Simulation summary

| Compound | System | Theory | Remark | Initial-state energy relative to the isolated neutral passivated site and gas-phase NH₃ [eV] | Energy of the activated complex (ref. charge-neutral passivated site alone and free NH₃) [eV] | Product-state energy referenced to the isolated neutral passivated defect and gaseous NH₃ [eV] |
|---|---|---|---|---|---|---|
| SiO₂ on Si₀.₇₅Ge₀.₂₅(001) pseudomorphic to Si | Si dangling bond (backed by two Si and one Ge, a centre of the Pb family) near the interface, 0.9 Å into the Si0.75Ge0.25 from interface 1, total charge 0, reaction: Si-H + NH3 → Si-NH2 + H2 | DFT-r2SCAN | one path at one site in one model; not checked against measurements | -0.06 | 1.38 | 0.08 |